Computed values

crystal & space group & case & theory & remark & result \\
\hline
interstitial H near the a-HfO$_{2}$/a-InGaZn$_{4}$O$_{7}$ interface & - & site in a-HfO$_{2}$ at 5.8 Å from interface no. 2, bound to 1 O in the +1 state and to 2 Hf in the -1 state & HISS & one site in one model; its depth differs with its charge; the same calculation in HSE06 missed its lab check & effective correlation energy U_eff at charge state 0 -3.91 eV \\
ZrO$_{2}$:Sc (Pca2₁, 6.25% cation-site substitution, 1.56% of O sites vacant for charge balance) & - & biaxially strained (0%) (001) film, single Zr$_{30}$Sc$_{2}$O$_{63}$ SQS, coherent polarization reversal through the tetragonal structure & r2SCAN+rVV10 & not checked against measurements & polarization switching barrier 31.9 meV per formula unit; energy of the switched state relative to the initial state, with the dopant sites unchanged 4.4 meV per formula unit; ferroelectric polarization P$_{s}$ along c, half of the total reversal 2P_s 49.6 μC/cm2 \\
nitrogen-on-oxygen substitutional defect in amorphous indium-gallium-zinc oxide (In:Ga:Zn molar ratio of 1:2:1) & - & at an O site with original bond lengths of 1.82 and 1.87 Å (Ga–O) and 2.08 Å (In–O), E$_{F}$ at the CBM, relative to ½N$_{2}$ and ½O$_{2}$ & HSE06 & a learned potential made the glass; not checked against measurements, and a related check on crystals missed; a single hole may be bound too weakly; one site in one model & energy required to form the defect in charge state 0 4.61 eV \\
2×1-reconstructed Si$_{0.5}$Ge$_{0.5}$(100) surface, one H per dimer atom & - & etch step (*Ge)2(*SiH)GeH + H2O2(g) → (*Ge)(*SiH)GeH(OH) + *Ge(OH) (H2O2 breaking the Ge-Ge back bond), 1.22 nm² slab cell & RPBE//r2SCAN+rVV10 & r2SCAN+rVV10 missed its lab check on barriers; a higher saddle may lie on the way; a lower path may exist; a structure isn't fully relaxed; one random arrangement of the alloy; other bonds change too; the etchant has already bound at the start; the saddle covers only part of the step; the saddle may be that of another motion & E$_{TS}$ − E$_{intermediate}$ for the reverse step 4.90 eV \\
gas-phase reaction HfCpCl3 + cyclo[NHSiH2NHSiH2] → Hf(cyclo[NSiH2NHSiH2])CpCl2 + HCl & - & second reactant: a molecular model of a silazane ring of two Si; surface modeled: silicon nitride & r2SCAN-D4//ωB97X-D3(BJ) & not checked against measurements; a structure keeps a stray imaginary mode & H(products) − H(reactants) at 298 K 58.3 kJ mol⁻¹ \\
alpha-Al2O3 & R-3c & Pd on Al's site, charge +1, atom: O with 3 Al at 1.86 to 1.98 Å and 1 Pd at 1.98 Å, 2.0 Å from the defect & r2SCAN & - & net Bader charge on O in the ground state -1.38 e; change in O Bader charge relative to the perfect crystal 0.29 e \\
β-silicon nitride & - & point defect As$_\text{N}$, N(6h) site, q = 0, As relaxed off-center & r2SCAN & - & shortest As–Si distance among the neighbors of As and of its initial site 2.16 Å; longitudinal spring constant between arsenic and its nearest silicon atom among the neighbors of its relaxed and initial positions 17.1 eV/Å²; distance r(As–Si) for the 2nd to 3rd nearest of the Si atoms adjacent to As or to its site before relaxation 2.19 Å; As–Si stretching force constant for the 2nd to 3rd nearest Si atoms among the neighbors of As and of its initial site 15.8 eV/Å² \\
bare Cu(111) & - & reaction Ru(tmm)(CO)3 → Ru(CO)3* + tmm* (Ru(tmm)(CO)3 = tricarbonyl(trimethylenemethane)ruthenium) at a full inhibitor layer of 1-octanethiol (bound by OctSH → C8H17S* + ½ H2; 6.1 per nm²), 1.48 nm² cell & r2SCAN+rVV10 & not checked against measurements; from a constrained structure, not a true saddle; the inhibitors move aside, over an unknown barrier & energy of the transition state with respect to the separated reactants 8.36 eV; activation barrier relative to the adsorbed state 8.67 eV; transition-state destabilization by the inhibitor (positive if raised), inhibited minus uninhibited surface at their respective best sites 8.90 eV \\